## Ti₄SnC₂Se (space group P-6m2, no. 187)
DFT (r2SCAN) results
a-axis length: 3.215 Å
c lattice constant: 12.67 Å

## rutile VO₂, cobalt incorporated on the vanadium sublattice, with 25% cobalt
DFT-PBEsol results
a-axis length: 4.491 Å
c lattice constant: 2.769 Å
average bond length at the dopant site (6 nearest neighbors): 1.891 Å
relative variation of the volume per atom: -3.128 %

## Ta₂Nb₂CrN₅ (space group I4mm, no. 107)
DFT (r2SCAN) results
remark: not the ground state
a-axis length: 3.056 Å
c lattice constant: 22.31 Å
calculated density: 10.68 g/cm³
⟨dNN⟩: 2.134 Å
smallest interatomic separation: 2.028 Å

## La₃Cu₂BiO₈ (space group P4mm, no. 99), iron incorporated on the copper sublattice (site 1 of 2), site fraction 1/4
DFT (r2SCAN) results
a-axis length: 3.979 Å
c lattice constant: 12.65 Å
average bond length at the dopant site (4 nearest neighbors): 1.895 Å
relative variation of the volume per atom: 0.608 %